At the DFT-HSE06 level, a nearest-neighbor V_Si–H_i pair in alpha-quartz SiO2 (No. 154) (lowest-energy configuration for each charge state) (remark: not checked against measurements) shows a (+1/0) CTL above the VBM of 2.40 eV.
At the HSE06+D3(BJ) level, an O vacancy near the a-Al2O3/monolayer-MoS2 interface (within amorphous Al2O3 at 3.8 Å from interface 2, bonded neighbors of site: 3 Al, EF − EV(monolayer MoS2) = 0, vs. molecular O2) (remark: one site in one model; not converged with the cell's size; not checked against measurements) shows an E^f (q = +1) of 4.19 eV.
At the DFT-r2SCAN level, the Ni-F pair (Ni on Cu's site and F on Cu's site) in Cu (Fm-3m) (108-site supercell, 4.33 Å apart, on lattice sites 4.37 Å apart, sharing 1 host neighbour) shows a shortest fluorine-copper distance of 2.24 Å and a displacement of F from the ideal lattice site of 0.40 Å.
At the HSE06 ΔSCF on r2SCAN+rVV10 geometries level, a C atom (bonded to 3 H and O; one of 4 alike) of intact adsorbed Ti(OMe)4 on β-Si3N4(0001) with 6.0 NH2 and 6.0 NH per nm² (coverage 0.67 per nm²) (remark: not checked against measurements) shows a core-level C 1s binding-energy shift (relative to C bonded to 3 H and O in gaseous Ti(OMe)4) of -1.33 eV.